- ZrFeRhTl [F4̄3m, no. 216]: DFT (LDA) (remark: doubtful: it includes the strain energy of another functional's geometry) energy of formation -0.19 eV per atom